Simulation summary

| Formula | Symmetry | Case | Method | Remark | ¹⁷O isotropic hyperfine coupling constant [MHz] | ¹⁷O dipolar hyperfine coupling T (A∥ = a_iso + 2T) [MHz] | eQV_zz/h at the ¹⁷O nucleus [MHz] | Quadrupole asymmetry parameter | net spin within the atom's Voronoi cell [electrons] | Ns↑ − Ns↓ in the atom's PAW sphere [electrons] |
|---|---|---|---|---|---|---|---|---|---|---|
| theta-Al2O3 | C2/m | interstitial H next to interstitial H, charge -1, spin 1/2, about C1 symmetry, nucleus: O with 1 H at 1.50 Å and 3 Al at 1.84 to 1.92 Å, 1.5 Å from the atom with the most spin | HSE | this charge is never the stable one | -136 | -36.9 | -0.97 | 0.84 | 0.222 | 0.016 |